Calculated properties

amorphous hydrogenated silicon carbonitride (a-SiCN:H) containing 21 at.% hydrogen (Si₄₆N₃₂C₂₆H₂₈ model), reaction Si-C + H2O → Si-OH + H-C of one molecule with one Si-C bond, at one 1.92 Å bond picked for a low transition state, with the attacked Si bonded to 1 H, 1 N and 2 C, and the leaving C to 1 H and 3 Si at angles of 97°, 112° and 133° to the bond | r2SCAN+rVV10 (remark: barely checked against measurements; the glass is a bond-switching model; other bonds change too; this glass's gap and easiest reactions may be those of defects; probably about 0.2 eV too low, to judge by coupled cluster on molecules) | E(TS) − E(free molecule) − E(empty glass) 0.12 eV | activation barrier ΔE‡ referenced to the molecule's most stable precursor state at the bond 0.69 eV
GeF₃-OGe(OH)₃ in water, reactant, before attack at the bond written as a dash | ωB97M-V/SMD//B3LYP-D4 | bond order (Wiberg) of the Ge–O linkage to the departing fragment 0.86 | intrinsic atomic orbital (IAO) charge on the Ge center 2.01 e | IAO charge q(O) of the leaving atom -0.92 e | HOMO energy level (E_HOMO) -11.816 eV | LUMO energy (may be a diffuse state) -0.016 eV
reaction Ru(cod)(CO)3* → Ru(cod)(CO)2* + CO* on Ru(0001), cod: 1,5-cyclooctadiene | r2SCAN+rVV10//rev-vdW-DF2 (remark: the same calculation in rev-vdW-DF2 missed its lab check; the saddle is mainly another motion than the bond's breaking) | TS energy vs. gas-phase reactant -4.71 eV
InGaZnO₄ (amorphous, low density, 5.24 g/cm³), Zn atom (with a share of the trapped electrons; neighbours O at 2.00, 2.07 and 2.14 Å; nearest metal Ga at 2.55 Å; 1.75 Å from the defect) at an O vacancy (charge 0; the missing O was bonded to 1 Ga and 2 Zn; nearest metals Ga at 1.6 Å, Zn at 1.7 Å, Zn at 2.1 Å, Zn at 2.9 Å and Ga at 3.0 Å) | r²SCAN (remark: a learned potential made the glass; includes a lasting rearrangement of the glass) | change in atomic-sphere s occupancy Δns (same atom, with the defect minus without) 0.08
In-Ga-Zn oxide (amorphous, 3:1:2 metal atomic ratio), O atom (bonded to 1 In, 1 Ga and 1 Zn; 1.62 Å from the defect) at an O vacancy holding two H (charge +2; as one H on metal and a hydroxyl; the missing O was bonded to 2 In, 1 Ga and 1 Zn; nearest metals In at 2.0 Å, In at 2.2 Å, Ga at 2.2 Å, Zn at 2.9 Å and Ga at 3.4 Å) | r²SCAN (remark: not checked against measurements; a learned potential made the glass; without the cell's charged background, about 0.2 eV higher per unit of positive charge; with the core hole its sign may differ) | initial-state ΔBE(O 1s) vs. the O mean in the defect-free film 0.64 eV | initial-state oxygen 1s core-electron binding energy minus that of the same atom without the defect 0.69 eV
wurtzite gallium(III) nitride in P6₃mc, interstitial Ga, most stable configuration of each charge state | DD-r2SCAN (remark: not checked against measurements) | charge-state transition level (2+/1+) referenced to the VBM 2.31 eV | pressure dependence of the (+2/+1) level above EV, d(ET − EV)/dP 10 meV/GPa | pressure derivative of the (+2/+1) level depth below the conduction-band minimum 27 meV/GPa
gas-phase reaction SiH3(OMe) → SiH2 + MeOH | PBE0-D3(BJ) | transition-state imaginary wavenumber (magnitude) 1522 1/cm | interatomic distance between silicon and hydrogen in the transition state, for the bond that breaks 1.625 Å | interatomic distance between silicon and oxygen in the transition state, for the bond that breaks 1.870 Å | length of the incipient O-H bond at the first-order saddle point 1.258 Å
gaseous InHEt2, name: diethylhydridoindium | binary-encounter-Bethe (BEB) theory on Hartree-Fock orbitals with an ωB97M-V threshold (remark: not checked against measurements) | total electron impact ionisation cross-section at 70 eV 15.9 Å² | total electron impact ionisation cross-section at 100 eV 15.5 Å² | total electron impact ionisation cross-section at 200 eV 12.3 Å² | total electron impact ionisation cross-section at 500 eV 7.34 Å² | total electron impact ionisation cross-section at 1000 eV 4.49 Å²
amorphous Al₂O₃ film surface with an areal OH density of 7.2/nm², reaction [C2H3O2]* + MoO2Br2 → Br* + [C2H3O2]MoO2Br* at a full inhibitor layer of acetic acid (bound by AcOH + OH* → C2H3O2* + H2O; 5.4 per nm²), 1.11 nm² supercell | ωB97M-V//r2SCAN+rVV10 (remark: not checked against measurements; from a constrained structure, not a true saddle; one patch of a glass that a learned potential made; the reference layer relaxed to a lower form; the slab has a lower form) | transition-state energy referenced to the reactants at infinite separation 0.40 eV | surface reaction barrier starting from the adsorbed state 1.44 eV
polar o-ZrO₂ co-doped on the cation sublattice with Y (6.25%) and Ta (6.25%), zero stress, single Zr₂₈Y₂Ta₂O₆₄ SQS, single domain, axis 1 ∥ long axis, axis 3 ∥ P (fluorite reference) | HSE (remark: not checked against measurements) | elastic stiffness constant C44 88 GPa | elastic stiffness constant C55 80 GPa | elastic stiffness constant C66 118 GPa
In-Ga-Zn oxide (amorphous, 1:3:6 metal atomic ratio), Zn atom (with a share of the trapped electrons; neighbours O at 2.02, 2.05 and 2.07 Å; nearest metal Zn at 2.51 Å; 5.13 Å from the defect) at interstitial H (charge -1; as a hydroxyl; nearest metals Zn at 2.5 Å, Zn at 2.6 Å, Zn at 2.7 Å, Ga at 2.8 Å and Ga at 2.8 Å) | HSE06 ΔSCF on r2SCAN geometries (remark: not checked against measurements; a learned potential made the glass; metals trap two of the electrons, and in HSE06 such forms are almost never as stable as charge +1; without the cell's charged background, about 0.2 eV higher per unit of positive charge) | Zn 2p BE shift vs. mean Zn BE of the defect-free film 0.13 eV
orthorhombic YPd in Cmcm | HSE (remark: not checked against measurements) | ballistic conductance per unit area across the (111) plane 0.659 ×10¹⁵ S/m² | average Sharvin conductance per unit area over all plane orientations 0.593 ×10¹⁵ S/m²
wurtzite AlN with Zn on 12.5% of the cation sites and Ge on 12.5% of the cation sites, stress-free, one quasi-random Al36Zn6Ge6N48 cell | HSE | longitudinal acoustic velocity along c (open circuit) 9.87 km/s
wurtzite GaN with 8.33% In on the cation sublattice, (0001) epitaxial film, -2% biaxial strain, alloy modeled by one Ga₄₄In₄N₄₈ SQS | DFT-LDA (remark: the same calculation in r2SCAN+rVV10 missed its lab check) | basal-plane high-frequency permittivity ε∞,11, 3 ∥ c 5.67 | out-of-plane optical dielectric constant (parallel to c) 6.03
bulk solid Cr(CO)₆, molecular solid, orthorhombic Pnma, 4 formula units per unit cell | r2SCAN+rVV10//rev-vdW-DF2 (remark: the same calculation in rev-vdW-DF2 missed its lab check on differences between like compounds; melting and decomposition are ignored) | log10 of the -50 °C saturation vapor pressure in Pa -3.6 | log10 of the 0 °C saturation vapor pressure in Pa -0.2 | log10 of the 25 °C saturation vapor pressure in Pa 1.1 | log10 of the 50 °C saturation vapor pressure in Pa 2.2 | T_sub at a vapor pressure of 1 Torr 322 K
tetragonal (P42/nmc) HfO2, clamped to the polar phase's (011) plane at +3% biaxial strain, in its own lowest orientation | r2SCAN+rVV10 (remark: the tetragonal cell is distorted, and is tetragonal only on average) | Q_Bader(Hf), mean 2.73 e | Q_Bader(O), mean -1.36 e